First-principles data

DFT-PBEsol predicts that a two-dimensional structure of W$_2$NbS$_6$ (+2% biaxial strain in its plane) has a vacuum work function of 5.83 eV.
DFT-HSE06 predicts that a sheet of WS2 has an ionization potential (IP) of 6.05 eV.
When unstrained GaN (wurtzite, P63mc) is measured, the band gap is 3.44 eV (300 K). PBE0@PBE predicts that GaN (+1% biaxial strain in the (0001) plane) has a theoretical energy band gap of 3.74 eV.
LAK predicts that InKOSe (Pmm2) has a theoretical energy band gap of 0.00 eV.
DFT-PBEsol gives ordered Ge$_{0.25}$Si$_{0.75}$O$_2$ (P321) (+1% biaxial strain in the (0001) plane) a strain-induced change in total energy of 0.413 meV per atom and an average in-plane normal stress (+ tensile, − compressive) of 0.594 GPa.
DFT-PBE predicts that ThCr2Si2-type Co$_2$BaAs$_2$ (spins ferromagnetic) has a magnetic moment per atom of 0.20 μ_B/atom.
DFT-PBE gives ordered Ge$_{0.5}$Si$_2$Sn$_{0.5}$C$_2$ (P3m1) a density of states within about 0.2 eV of the Fermi energy of 0.138 states/eV per atom.
DFT-r2SCAN predicts that ZnMgPI (P3m1) (+1.6% biaxial strain in the (0001) plane) has a theoretical lowest direct bandgap of 1.241 eV.